Within r2SCAN meta-GGA, a (3 1 1)-oriented surface of copper iron selenide Cu<sub>3</sub>FeSe<sub>4</sub> in P-43m is found to have a surface energy per unit area of 0.51 J/m^2.
The (11-20) surface of Mg2Cu3Si in P63/mmc was studied in r2SCAN meta-GGA, where its surface energy per unit area equals 1.55 J/m^2.
the yttrium indium nitride Y<sub>3</sub>InN<sub>2</sub> in P6<sub>3</sub>/mmc was studied in r2SCAN meta-GGA, where its formation enthalpy equals -1.47 eV per atom.
the Cu-Ag compound Cu<sub>4</sub>Ag<sub>3</sub> in I4/mmm was studied in r2SCAN meta-GGA, where its surface energy of the most stable facet and termination equals 1.01 J/m^2 and its electron work function for the energetically most favorable surface orientation and termination equals 4.20 eV.
Within PBE0, Ba7Sr(O2)8 in I-42m is found to have an average volume per atom of 16.3 A^3/atom.
Within DFT (PBEsol), ZrGeTe in P4/nmm is found to have a B<sub>0</sub> of 101 GPa.
Within r2SCAN meta-GGA, the (102) surface of ThPt2Ge2 in P4/nmm is found to have a WF of 4.16 eV.
the Sr-Au-Zn compound SrAu<sub>2</sub>Zn<sub>4</sub> in Pnma was studied in r2SCAN meta-GGA, where its formation enthalpy equals -0.39 eV per atom.
the lead telluride PbTe<sub>2</sub> in I4/mcm was studied in DFT (PBEsol), where its G equals 17 GPa and its Young's modulus E equals 45 GPa.
Within r2SCAN+U+rVV10, Fe9O10 in P-1 is found to have a formation enthalpy of -1.50 eV per atom.
defect chalcopyrite zinc gallium telluride was studied in the study of doping limits (r2SCAN, against HSE06's band edges), where its E<sub>F</sub> − E<sub>V</sub> at the p-type doping limit equals 0.38 eV and its E<sub>CBM</sub> − E<sub>pin</sub> for n-type doping equals 0.60 eV.
Within r2SCAN meta-GGA, B2 ScPt(2 2 1) surface is found to have a WF of 3.38 eV.